Simulation summary

Compound	Functional	Result
Li(110)/Hf₃AlN(021) stack	r2SCAN+rVV10	work of separation 1.98 J/m²; shortest distance across 2.11 Å; contact potential -1.32 eV
PbZrO₃(001)/ZnSiAs₂(101) stack	r2SCAN+rVV10	work of separation 0.549 J/m²; shortest distance across 2.06 Å; interface dipole -0.934 eV
BaB₂O₄(11-20) on a Sb₂Te₂Se(0001) substrate	r2SCAN+rVV10 with HSE06 band edges	valence offset (film less substrate) -2.53 eV; conduction offset (film less substrate) 3.98 eV
P63/mmc WS2(0001) on F-43m GaAs(110)	r2SCAN+rVV10	work of separation 0.253 J/m²; shortest distance across 3.43 Å; interface dipole 0.0599 eV